According to DD-RSH-CAM, an Ag substitutional on Zn in zincite (OZn) (remark: this method missed its lab check on levels) has an emission width at 300 K (electron capture at charge 0) of 0.61 eV.
According to PBEsol ΔSCF on r2SCAN+rVV10 geometries, a Br atom (bonded to Si; one of 2 alike) of intact adsorbed SiBr4 on bare RuAl(110) (coverage 1.00 per nm²) (remark: not checked against measurements; at best metastable, as a reacted form is lower; a charge-transfer final state, so the main line may lie higher) has a core-level Br 3d5/2 binding-energy shift (relative to Br bonded to Si in gaseous SiBr4, after adding the adsorbate-free surface's work function) of -1.48 eV.
According to B2GP-PLYP-D3(BJ)//ωB97X-D3(BJ), the gas-phase dissociative ionization e⁻ + VO(OiPr) → V(OiPr)⁺ + O + 2 e⁻ (remark: not checked against measurements) has a thermochemical threshold energy at 0 K of 12.89 eV.
At the r2SCAN with semicore states level, an In atom (bonded to 5 O at 2.03 to 2.38 Å) in low-density amorphous InGaZnO4 (4.75 g/cm³) (defect-free, melt-quenched sample 4) (remark: such values missed their lab check, which had only other elements; a learned potential made the glass) shows a quadrupole coupling C_Q of ¹¹⁵In of 255 MHz.
At the r2SCAN-D4//ωB97X-D3(BJ) level, gaseous V(NH2)2 (name: diamidovanadium) (remark: not checked against measurements; a ground state's spin is unsure; the ion may have a lower form) shows an adiabatic electron affinity of 0.29 eV and an anion vertical detachment energy of 0.70 eV.
According to r2SCAN ΔSCF on r2SCAN+rVV10 geometries, a P atom (bonded to 3 O of the surface) of reacted PCl3 (split into P (on O) and 3 × Cl (on Al)) on bare α-Al2O3(0001) (coverage 0.73 per nm²) (remark: not checked against measurements; other products may be lower) has a core-level P 2p3/2 binding-energy shift (relative to P bonded to 3 Cl in gaseous PCl3) of -1.59 eV, an initial-state part of the P 2p3/2 shift (relative to P bonded to 3 Cl in gaseous PCl3) of -0.70 eV and a final-state (screening) part of the P 2p3/2 shift (relative to P bonded to 3 Cl in gaseous PCl3) of -0.89 eV.
At the r2SCAN ΔSCF on r2SCAN+rVV10 geometries level, a surface Hf atom (bonded to 6 O, and to Cl of the adsorbate; 1.0 Å below the adsorbate-free surface's top heavy atom) beside reacted MoO2Cl2 (split into ClMoO2 (on Hf and O) and Cl (on Hf)) on bare monoclinic HfO2(001) (coverage 0.95 per nm²) (remark: its lab check passed, but had no case like this; the surface is metastable, as it has a lower form; other products may be lower; less sure for a transition metal in a compound) shows a core-level Hf 4f7/2 binding-energy shift (relative to the substrate's own line) of -0.10 eV, an initial-state part of the Hf 4f7/2 shift (relative to the substrate's own line) of -0.18 eV and a final-state (screening) part of the Hf 4f7/2 shift (relative to the substrate's own line) of 0.08 eV.
According to DFT-HSE06, Ca5Pt3 in I4/mcm (r2SCAN structure) has a product ρλ of resistivity and mean free path (constant mean free path, along a) of 34.4 ×10⁻¹⁶ Ω m², a product ρλ of resistivity and mean free path (constant mean free path, along c) of 28.2 ×10⁻¹⁶ Ω m² and a product ρλ of resistivity and mean free path (constant mean free path, from the conductivity's mean over directions) of 32.0 ×10⁻¹⁶ Ω m².
According to r2SCAN-D4//ωB97X-D3(BJ), the gas-phase dissociative ionization e⁻ + NbCl4(NHMe) → NbCl3(NHMe)⁺ + Cl + 2 e⁻ (remark: not checked against measurements) has a thermochemical threshold energy at 0 K of 10.24 eV.
According to rev-vdW-DF2, SiCl2CH3* dissociation to SiClCH3* + Cl* over the Ru/Si-terminated CsCl-type RuSi(110) slab (remark: not checked against measurements) has a reaction energy (each species adsorbed separately) of 0.47 eV.
At the RPBE//r2SCAN+rVV10 level, the reaction O(g) → O(surface) on NiAl(110) slab, initially bare, with O surface coverage of 17.3 atoms per square nanometre (0.92 nm² slab cell) (remark: r2SCAN+rVV10 missed its lab check; a rebuilt layer, which a real surface needn't reach; r2SCAN+rVV10's magnetism here may be an artefact) shows a mean reaction energy (from zero up to this coverage) of -6.40 eV.
According to ωB97M-V//ωB97X-D3(BJ), the gas-phase abstraction TaF5 + CH3 → TaF4 + CH3F (remark: this method missed its lab check on activation energies; strong spin-orbit coupling is left out) has an activation enthalpy at 298 K (from separated reactants, doublet path) of 149.4 kJ/mol.